* amorphous InGaZnO_x (In/Ga/Zn molar ratio 4/2/3), O atom (bonded to 1 In and 2 Zn; 3.63 Å from the defect) at an O vacancy (charge +2; the missing O was bonded to 2 In, 1 Ga and 1 Zn; nearest metals Ga at 2.1 Å, In at 2.4 Å, In at 2.5 Å, Zn at 2.7 Å and In at 3.0 Å): r2SCAN (remark: not checked against measurements; a learned potential made the glass; without the cell's charged background, about 0.2 eV higher per unit of positive charge; with the core hole its sign may differ) initial-state O 1s core-level binding energy shift relative to the O average in the defect-free film -0.42 eV, O 1s BE shift (initial state only, same atom, defective minus pristine) 0.03 eV
* a-InGaZnO₄, O atom (bonded to 1 In and 2 Zn; 3.01 Å from the defect) at an O vacancy (charge 0; the missing O was bonded to 2 In, 1 Ga and 1 Zn; nearest metals Ga at 1.4 Å, In at 2.0 Å, Zn at 2.5 Å, In at 2.7 Å and Zn at 3.2 Å): r2SCAN (remark: not checked against measurements; a learned potential made the glass; with the core hole its sign may differ) initial-state O 1s core-level binding energy shift relative to the O average in the defect-free film -0.39 eV, O 1s BE shift (initial state only, same atom, defective minus pristine) 0.29 eV